UAsTe in P4/nmm, #129, neutral V(U) defect, 24-atom supercell, referenced to the pure elements by MACE-MPA-0 (machine-learned potential) => defect formation enthalpy ΔHf 2.11 eV
NaLi₂AsO₄ in Pmn2₁, #31, Pt(Li) defect, 25% Pt-doped by r2SCAN (remark: doubtful) => total spin moment ms of the cell 0.200 Bohr magnetons, max. atomic spin moment ms 0.104 Bohr magnetons
MoIr₃Al₂ in P4/mmm, #123 by r2SCAN => length of lattice vector a 2.878 Å, unit-cell parameter c 10.03 Å, D_calc 14.52 g/cm^3, average nearest-neighbour interatomic distance 2.603 Å, minimum atomic pair distance r_min 2.570 Å
FePt2Ni2 in R3m, (11-20) surface, 9.3 Å film by PBEsol => total magnetic moment per atom 0.95 Bohr magnetons per atom